Calculations on CoPt (Pm-3m) with SevenNet-l3i5 (machine-learned potential) (remark: doubtful: the cell is unstable against strain in DFT) yield a single-crystal elastic constant C11 of 153.0 GPa, a single-crystal elastic constant C12 of 233.9 GPa and a single-crystal elastic constant C44 of 152.9 GPa.
Calculations on MoFeNi (P3m1) with EAM (force field) yield a single-crystal elastic constant C11 of 148.6 GPa, a single-crystal elastic constant C12 of 67.92 GPa, a single-crystal elastic constant C13 of 53.65 GPa, a single-crystal elastic constant C33 of 191.6 GPa and a single-crystal elastic constant C44 of 26.77 GPa.
Calculations on Ga3V2As3 (R32) with PET-OMat-S (machine-learned potential) yield a single-crystal elastic constant C11 of 112.1 GPa, a single-crystal elastic constant C12 of 119.5 GPa, a single-crystal elastic constant C13 of 52.49 GPa, a single-crystal elastic constant C33 of 185.6 GPa and a single-crystal elastic constant C44 of 42.45 GPa.
With PET-OMat-S (machine-learned potential), we obtain for RhPtAl2 (P4/mmm) (on the lattice of RhNiAl2) a single-crystal elastic constant C11 of 277.2 GPa, a single-crystal elastic constant C12 of 275.6 GPa, a single-crystal elastic constant C13 of 301.9 GPa, a single-crystal elastic constant C33 of 250.3 GPa and a single-crystal elastic constant C44 of 135.1 GPa.